wurtzite GaN, manganese–vacancy defect pair (MnGa–VGa), charge +2, spin 5/2, about Cs symmetry, nucleus: Ga with 4 N at 1.93 to 1.95 Å, 5.17 Å from the atom with the most spin
functional: r²SCAN on HSE06 geometries
remark: a state with opposed spins is lower; the ground state is unsure
quadrupole coupling eQVzz/h of ⁶⁹Ga: 10.6 MHz
net spin on the atom (in its Voronoi cell): -0.006 electrons